Computed values

Fe2Ni3Pd3 (Pmmm)
functional: r²SCAN
elastic constant (C11): 265 GPa
elastic constant (C12): 160 GPa
elastic constant (C13): 159 GPa
elastic constant (C22): 272 GPa
elastic constant (C23): 155 GPa
elastic constant (C33): 264 GPa

Zr2TiO6 (P42/mnm)
functional: r²SCAN
elastic constant (C11): 273 GPa
elastic constant (C12): 187 GPa
elastic constant (C13): 154 GPa
elastic constant (C33): 478 GPa
elastic constant (C44): 103 GPa
elastic constant (C66): 210 GPa

triclinic ZnLa3Si (P-1, triclinic)
functional: r²SCAN
elastic constant (C24): -2.0 GPa
elastic constant (C25): 3.5 GPa
elastic constant (C26): -7.0 GPa
elastic constant (C34): -1.7 GPa
elastic constant (C35): -1.1 GPa
elastic constant (C36): -0.9 GPa

C11H10N2 (P-1)
functional: r²SCAN+rVV10
elastic constant (C44): 5.8 GPa
elastic constant (C55): 3.3 GPa
elastic constant (C66): 7.3 GPa
elastic constant (C14): -1.0 GPa
elastic constant (C15): -0.7 GPa
elastic constant (C16): 0.6 GPa

Ni2Lu Laves phase (Fd-3m, cubic)
functional: r²SCAN
elastic constant (C11): 200 GPa
elastic constant (C12): 115 GPa
elastic constant (C44): 72.6 GPa

orthorhombic ordered La2Se0.5S2.5 (Immm, orthorhombic)
functional: r²SCAN+rVV10
elastic constant (C11): 114 GPa
elastic constant (C12): 50.6 GPa
elastic constant (C13): 44.8 GPa
elastic constant (C22): 108 GPa
elastic constant (C23): 39.7 GPa
elastic constant (C33): 103 GPa

cubic La2S3 (Ia-3, cubic)
functional: r²SCAN+rVV10
elastic constant (C11): 82.6 GPa
elastic constant (C12): 49.7 GPa
elastic constant (C44): 21.0 GPa

triclinic FeCO7S (P-1, triclinic)
functional: r²SCAN+U+rVV10
elastic constant (C11): 43.0 GPa
elastic constant (C12): 7.4 GPa
elastic constant (C13): 17.1 GPa
elastic constant (C22): 119 GPa
elastic constant (C23): 7.8 GPa
elastic constant (C33): 39.3 GPa

orthorhombic MgEuH4 (Cmc21, orthorhombic)
functional: r²SCAN
elastic constant (C11): 103 GPa
elastic constant (C12): 16.6 GPa
elastic constant (C13): 43.9 GPa
elastic constant (C22): 68.5 GPa
elastic constant (C23): 23.2 GPa
elastic constant (C33): 59.0 GPa

delta-Y2Si2O7 (Pnma, orthorhombic)
functional: r²SCAN
elastic constant (C44): 105 GPa
elastic constant (C55): 67.6 GPa
elastic constant (C66): 72.4 GPa

beta-Al3Y (R-3m, rhombohedral)
functional: r²SCAN
elastic constant (C11): 124 GPa
elastic constant (C12): 33.7 GPa
elastic constant (C13): 54.7 GPa
elastic constant (C33): 162 GPa
elastic constant (C44): 74.9 GPa
elastic constant (C14): -3.2 GPa

monoclinic Bi2PdSe4O12 (P21/c, monoclinic)
functional: r²SCAN
elastic constant (C44): 36.6 GPa
elastic constant (C55): 20.3 GPa
elastic constant (C66): 21.2 GPa
elastic constant (C15): -9.6 GPa
elastic constant (C25): 3.7 GPa
elastic constant (C35): 6.7 GPa